Calculated properties

orthorhombic yttrium orthoferrite (No. 62), (001) facet, film thickness 10.3 Å
functional: r2SCAN
remark: doubtful
surface energy: 1.3 J/m2

GaIn$_{4}$SeTe$_{4}$ (No. 44), (100) facet, film thickness 4.3 Å
functional: r2SCAN
WF: 4.9 eV

Rh3Ni (Pmmm), neutral Rh-on-Ni antisite, 32-atom cell, Rh-rich
functional: SG4
remark: doubtful: it includes the strain energy of another functional's geometry
defect formation energy: 0.1 eV

BiSb$_{5}$SeTe$_{8}$ (No. 8), 2D form, 2 ML
functional: rVV10
remark: doubtful
electron affinity χ: 4.6 eV

GeRu$_{2}$Sn (No. 123), neutral Sn on the Ge site, 32-atom supercell, referenced to the pure elements
functional: optB88-vdW
remark: doubtful: it includes the strain energy of another functional's geometry
defect formation energy: 1.2 eV

AlCNbTi (No. 164), neutral Nb vacancy defect, 32-site supercell
functional: r2SCAN
N(E) within ~0.4 eV of E$_{F}$: 0.391 states/eV per atom

Ag$_{4}$Pd$_{3}$ (No. 71), (010) facet, film thickness 9.9 Å
functional: MS-PBEl
N(E) within ~0.2 eV of E$_{F}$: 0.470 states/eV per atom

CInZr$_{3}$ (No. 221), neutral B at an interstitial site, 40-site supercell
functional: OFR2
N(E) within ~0.4 eV of E$_{F}$: 0.519 states/eV per atom